DFT results

Compound, Space group, System, Theory, Remark, Result
amorphous InGaZnO4, -, "In atom (bonded to 5 O; 3.04 Å from the defect) at interstitial H (charge +1; as a hydroxyl; nearest metals Ga at 2.3 Å, In at 2.7 Å, In at 2.8 Å, Ga at 2.8 Å and In at 3.0 Å)", LAK on r2SCAN geometries, "such values missed their lab check, which had only other elements; a learned potential made the glass", ¹¹⁵In quadrupolar coupling constant C_Q 277 MHz
dissociation step *Zn(C2H5)2F → *Zn(C2H5)F + *C2H5 on the (0001) facet of Ru, -, -, rev-vdW-DF2, this method puts whole depositions too far uphill, "surface reaction energy ΔE, each adsorbate in its own cell -0.53 eV"
theta-Al2O3, -, "aluminum-site silicon next to an oxygen vacancy defect, in its lowest form at each charge", DFT-r2SCAN, not checked against measurements, "ΔV_rel (q = -1, E_F = E_V) 0.1 Å^3; Ω_rel for q = -1 with E_F at the conduction-band minimum -7.1 Å^3; dE_f/dε_∥ ((001) biaxial strain, tension positive, charge state -1, E_F = E_VBM) 6 meV/%; dE^f/dε under [100] uniaxial tension, charge state -1, E_F = E_V -25 meV/%"
orthorhombic Si2N2O, Cmc21, "oxygen vacancy defect next to an interstitial hydrogen atom, charge -1, C1 symmetry", DFT-r2SCAN, -, d(H–Si) at the defect 1.549 Å; net integrated spin magnetization 0 μB
Si(OEt)4 adsorbed on amorphous SiO2 with 4.1 Si-CH3 per nm², -, "coverage 0.69 per nm², intact", r2SCAN+rVV10, "one small patch, and a learned potential made the glass", "Q_Bader(adsorbate), net 0.00 e; change in vacuum level on adsorption -0.01 eV"
gaseous EtCpH, -, name: 1-ethylcyclopentadiene, ωB97X-D3(BJ), -, zero point energy (ZPE) 4.099 eV
ZnF2(110), -, "ligand transfer F* + Hhfac → hfac* + HF, which hands hfac to a top Zn atom (originally bonded to 5 F), 1.65 nm² cell", r2SCAN+rVV10, the product has a lower form, ZPE correction to the reaction energy (separated reactants → separated products) -0.10 eV
β-Si3N4(0001) with 6.0 F and 6.0 NH per nm², -, "ligand transfer F* + BCl3 → Cl* + BFCl2, which hands Cl to a top Si atom (originally bonded to 3 N and 1 F), 1.50 nm² cell", r2SCAN+rVV10, -, new Cl–Si bond length in the product 2.07 Å
cubic AlNi, Pm-3m, "aluminum-site gold, rich limits set by the pure elements or spontaneous vacancies, ignoring other compounds", RPBE on r2SCAN geometries, not checked against measurements, "Au impurity formation energy in the Ni-rich limit, referenced to bulk Au 0.04 eV; Au impurity formation energy in the Al-rich limit, referenced to bulk Au 1.08 eV"
gaseous Mo(NH3), -, name: amminemolybdenum, PBE0-D3(BJ)//ωB97X-D3(BJ), not checked against measurements; the ion is at best metastable, anion vertical electron detachment energy (VEDE) 0.28 eV
tetragonal Os2LuSi2, I4/mmm, -, PBEsol + Boltzmann transport, the same calculation in r2SCAN missed its lab check, "ρ_ph along the a axis at 673 K 44.8 micro-ohm cm; electron-phonon resistivity at 673 K along [001] 35.6 micro-ohm cm; phonon-limited electrical resistivity at 673 K, averaged over directions 41.3 micro-ohm cm"
pristine C54 TiSi2(001), -, "intact adsorbed B2H6, coverage 0.64 per nm²", r2SCAN on r2SCAN+rVV10 geometries, "the thin slab distorts; the surface is metastable, as it has a lower form; at best metastable, as a reacted form is lower", work function Φ of the adsorbate/substrate system 3.70 eV
amorphous InGaO_x (In/Ga = 1/2), -, "Ga atom (neighbours O at 1.86, 1.90, 1.92, 1.98 and 2.07 Å; nearest metal Ga at 2.87 Å; 4.14 Å from the defect) at an O vacancy (charge +1; the missing O was bonded to 1 In and 2 Ga; nearest metals Ga at 1.5 Å, Ga at 2.1 Å, In at 2.2 Å, Ga at 3.4 Å and Ga at 3.4 Å)", HSE06 on r2SCAN geometries, a learned potential made the glass; this form is never the stable one in HSE06, s-orbital spin population in the atom's PAW sphere 0.001 electrons; spin-up minus spin-down p occupancy of the atom's PAW sphere 0.001 electrons; d spin density integrated over the atom's PAW sphere 0.001 electrons
"Lu-Ta co-doped m-HfO2 (P21/c), 3.12 cat% Lu and 3.12 cat% Ta", -, "stress-free, one quasi-random Hf30LuTaO64 cell", DFT-HSE06, not checked against measurements, one third of the trace of the optical dielectric tensor 4.28
gaseous SiCl2(OMe), -, name: dichloro(methoxo)silicon, ωB97M-V//ωB97X-D3(BJ), -, "ΔE_relax (cation, neutral geometry → cation geometry) -1.40 eV; energy change of the anion on relaxation from the neutral geometry -1.17 eV"
cubic Au, Fm-3m, Pd replacing Au at the coherent twin interface with (111) twin plane, r2SCAN (VASP), -, relaxation volume at a bulk-like site far from the fault plane -2.6 Å^3
Au_4 on monolayer h-BN, -, "lowest form found, unreacted with the surface", r2SCAN+rVV10, this method missed its lab check, "binding energy per atom relative to isolated adatoms (positive = bound) 1.54 eV; energy cost of splitting off one atom as an isolated adatom 2.50 eV; E_f/atom, referenced to the bulk metal 1.74 eV; binding energy per atom relative to free atoms (positive = bound) 2.08 eV; fragmentation energy into adsorbed clusters of 2 and 2 atoms 1.11 eV"
NiCl2(10-14) facet, -, "reaction Ni* + 2 Cl* + 2 Hhfac(g) → Ni vacancy + Ni(hfac)2(g) + 2 HCl(g) at a top Ni atom (originally bonded to 5 Cl), 1.44 nm² cell", RPBE//r2SCAN+rVV10, r2SCAN+rVV10 missed its lab check on which materials etch; a structure isn't fully relaxed; another spin state is close in energy, overall ΔE per removed atom 0.92 eV
bare Cu(111), -, "tetrakis(dimethylamido)hafnium adsorbed on a full inhibitor layer of 1,2,4-triazole (bound by triazole → C2H2N3* + ½ H2; 5.4 per nm²), less one molecule per cell,, 1.48 nm² cell", transition-state theory on optB88-vdW//r2SCAN+rVV10, "not checked against measurements; a better pose may have been missed; the inhibitors move aside, over an unknown barrier; with estimated vibrations", Arrhenius activation energy of molecular desorption at 250 °C 1.55 eV; base-10 logarithm of the rate constant for desorption of the intact molecule in s⁻¹ at 150 °C 3.8; base-10 logarithm of the rate constant for desorption of the intact molecule in s⁻¹ at 250 °C 7.4; base-10 logarithm of the rate constant for desorption of the intact molecule in s⁻¹ at 350 °C 9.7
second transition state in the aqueous cleavage of the Si-O bond of Si(OSiH3)2(CH3)-OSiH3 (a cluster model of a low-k organosilicate) by HF with acetic acid, -, "3 further explicit waters, etchant at 1 mol/L, its parts already together, associative path; at this point: H transfer", ωB97M-V/SMD//B3LYP-D4, -, Wiberg bond index of the Si–O bond to the leaving group 0.41; partial charge on the central Si from IAO population analysis 1.81 e; net atomic charge of the leaving O from IAO population analysis -0.90 e
"tin-doped ZrO2 in the polar Pca2_1 phase, Sn on 12.5% of cation sites", -, "stress-free, one quasi-random Zr28Sn4O64 cell, single domain, axis 1 the long one and 3 along the polarization as counted from fluorite", DFT-PBEsol, not checked against measurements, piezoelectric stress coefficient e33 -2.32 C/m²; piezoelectric stress coefficient e31 -3.02 C/m²; piezoelectric stress coefficient e32 -2.25 C/m²; piezoelectric stress coefficient e15 -0.40 C/m²; piezoelectric stress coefficient e24 0.53 C/m²
half-monolayer (2×1) phase of O in triply coordinated sites on Mo(110), -, surface O atom (bonded to 3 Mo; level with the surface's top heavy atom; one of 8 alike), r2SCAN ΔSCF on r2SCAN+rVV10 geometries, -, "O 1s binding energy (referenced to the Fermi level, calibrated to one measured line) 530.12 eV"
rutile SnO2, P42/mnm, "Al on Sn's site, charge -1, no free-carrier scattering, 1e20 defects/cm³, averaged over directions", r2SCAN + T-matrix and Boltzmann transport, this method missed its lab check on dopants that give free carriers, phonon thermal conductivity at room temperature with the defect's mass mismatch but unchanged force constants 40.6 W/mK
the gas-phase dissociative ionization e⁻ + ZnH(hmds) → Zn(hmds) + H⁺ + 2 e⁻, -, hmds: bis(trimethylsilyl)amido, ωB97M-V//ωB97X-D3(BJ), not checked against measurements, minimum energy thermochemically required for the reaction at 0 K 16.97 eV
GaP, -, "phosphorus-site hydrogen, neutral, H relaxed off the site, like an interstitial beside a vacancy, 1e20 defects/cm³", PBEsol (partly with r2SCAN force constants) + T-matrix and Boltzmann transport, the same calculation in r2SCAN missed its lab check, "average phonon-defect relaxation rate 1/τ at 0.5 THz, force-constant change only 0.043 ns⁻¹; average phonon-defect relaxation rate 1/τ at 1 THz, force-constant change only 0.92 ns⁻¹; average phonon-defect relaxation rate 1/τ at 1.5 THz, force-constant change only 9.5 ns⁻¹; average phonon-defect relaxation rate 1/τ at 2 THz, force-constant change only 100 ns⁻¹; average phonon-defect relaxation rate 1/τ at 3 THz, force-constant change only 82 ns⁻¹"
atomistic model 3 of SiO2 on the basal planes of 4H-SiC, -, C atom (bonded to 1 H at 1.10 Å and 3 Si at 1.86 to 1.87 Å; 0.8 Å into the 4H-SiC from the interface at the C face (000-1) of 4H-SiC) in a stack, DFT-HSE06, one small model of the interface, ground-state IAO charge of C -1.00 e
CFO(a) → CO(a) + F(a) on the Ir(111) facet, -, -, r2SCAN+rVV10//rev-vdW-DF2, not checked against measurements, "surface reaction energy ΔE, each adsorbate in its own cell -0.68 eV"
the gas-phase ion-pair formation e⁻ + GeEtCl2 → GeCl2⁻ + C2H5⁺ + e⁻, -, -, ωB97M-V//ωB97X-D3(BJ), not checked against measurements, minimum energy thermochemically required for the reaction at 0 K 7.69 eV
"acetylacetone (enol) adsorbed on aminated monoclinic HfO2(001), with 3.8 bridging NH2 and 3.8 bridging OH per nm²", -, "coverage 0.95 per nm², reacted: split into C5H7O2 (on Hf) and H (on N), 1 O-H bond opened", HSE06-D3//r2SCAN+rVV10, "not checked against measurements; the surface is metastable, as it has a lower form; other products may be lower", adsorption energy of the reacted state relative to the gas-phase molecule (negative if exothermic) -1.80 eV
clean Pd(110) surface, -, "recoil ejection of Pd from the surface, kick along the outward normal to the Pd atom, which has 7 Pd-Pd bonds to the surface and is outermost, 0.86 nm² cell at 0 K", DFT-r2SCAN, this method missed its lab check on differences between elements' cohesive energies; r2SCAN probably overstates the slab's magnetism, ΔE for removal of neutral Pd to infinity (all atoms frozen) 4.57 eV
hydroxylated anatase TiO2(001) surface with a terminal OH density of 4.7 nm⁻², -, "reaction O-H* + AlMe3 → O-AlMe2* + CH4 (first ligand exchange), 1.28 nm² cell", r2SCAN+rVV10, -, net charge of the reacting H atom from Bader analysis of the transition state 0.53 e; net charge of the reacting Al atom from Bader analysis of the transition state 2.43 e; net charge of the reacting C atom from Bader analysis of the transition state -0.69 e
"ZrO2(-111) (monoclinic, clean surface)", -, "Cl atom (in Cl4Si2; bonded to Si; Cl-Si 2.03 Å; one of 2 alike) of reacted Si2Cl6 (split into Cl4Si2 (on O and Zr) and 2 × Cl (on Zr)), coverage 0.75 per nm²", HSE06 ΔSCF on r2SCAN+rVV10 geometries, not checked against measurements; other products may be lower, chemical shift ΔE_b of the chlorine 2p3/2 binding energy relative to chlorine bonded to silicon in Si2Cl6 vapour -0.99 eV